{"formula": "NaLiH2", "sg": "P4/mmm", "case": "+2% (001) biaxial strain, out-of-plane dimension fixed", "xc": "PBEsol", "CBM effective mass [m0]": 0.45}